DFT results

Formula & Case & Functional & Remark & Quadrupole coupling C_Q of ¹¹⁵In [MHz] \\
\hline
low-density a-InGaZnO$_4$ (ρ = 5.53 g/cm³) & In atom (bonded to 5 O; to 6 O without the defect; 2.43 Å from the defect) at an O vacancy holding two H (charge 0; as two H on metals; the missing O was bonded to 3 In and 1 Ga; nearest metals Ga at 1.9 Å, In at 2.3 Å, In at 2.4 Å, In at 2.8 Å and In at 3.6 Å) & HSE06 on r²SCAN geometries & such values missed their lab check, which had only other elements; a learned potential made the glass; includes a lasting rearrangement of the glass & -278 \\